[DFT (r2SCAN)] Bi2O2Te (bismuth oxytelluride) (I4/mmm): volume = 20 Å³ per atom
[PBE force theorem] Co9H (Immm), transition: Curie: Curie–Weiss temperature from the magnetic force theorem = 1510 K, energy width of the spin-wave dispersion within the force-theorem approach = 684 meV, magnon stiffness calculated with the force theorem = 597 meV Å²
[r²SCAN+rVV10] BiLiNa4 (R3m): volume = 32 Å³ per atom
[HSEsol] GaInMgTe4 (I-4): volume = 33 Å³ per atom
[r²SCAN+U] MnNbO4 (I4_1md): net magnetic moment μ = 0.7 μB/atom
[HSEsol] BaLi2Te2 (P-3m1): calculated energy band gap = 2.8 eV
[hybrid DFT (HSE06)] BeGa2S4 (I-4): calculated energy band gap = 3.9 eV
[DFT (r2SCAN)] Al3CuSc2 (P6_3/mmc): net magnetic moment μ = 0.1 μB/atom